Calculated properties

Compound & Space group & Method & Result \\
\hline
rubidium ozonide & No. 14 & DFT-r2SCAN & highest spin moment in any atom-centred sphere 0.29 μB; energy change from the most favourable altermagnetic order to the most favourable competing order -0.1 meV per magnetic atom \\
CsAuCmTe$_{3}$ & No. 63 & r2SCAN+rVV10 & EFG V$_{zz}$ (Cs) 4.55 ×10²¹ V/m²; asymmetry parameter η of the Cs EFG tensor 0.41; magnitude of the Cs quadrupole coupling constant 0.378 MHz; maximum cesium nuclear quadrupole resonance (NQR) frequency 0.080 MHz \\
Ti$_{2}$Zn$_{3}$Ga & No. 25 & DFT-r2SCAN & absorption cross section per particle volume (C$_{abs}$/V) for a small sphere immersed in water, 400 to 700 nm 15 μm²/μm³; absorption cross section per particle volume (C$_{abs}$/V) for a small sphere immersed in water, 700 to 1350 nm 5.4 μm²/μm³ \\
InTa$_{3}$(PO$_{4}$)$_{6}$ & No. 7 & DFT-r2SCAN & E$_{f}$ -2.63 eV/atom \\